ordered Mg<sub>0.5</sub>Zn<sub>0.25</sub>Cd<sub>0.25</sub>S<sub>0.25</sub>Se<sub>0.75</sub> (Cm, no. 8) (2/2 superlattice) was studied in r²SCAN, where its direction-averaged hole mass m<sub>h</sub> (harmonic mean) equals 0.482 m_0. Within HSE, CsLaS2 (R-3m) (remark: doubtful) is found to have a direction-averaged hole mass m<sub>h</sub> (harmonic mean) of 0.740 m_0. Within DFT-LDA, SnPbBi<sub>2</sub>O<sub>4</sub>Cl<sub>2</sub> (Amm2, no. 38) (remark: doubtful) is found to have a direction-averaged hole mass m<sub>h</sub> (harmonic mean) of 0.907 m_0. Within r²SCAN, CaPb2Te3 (Immm) is found to have a direction-averaged hole mass m<sub>h</sub> (harmonic mean) of 0.183 m_0.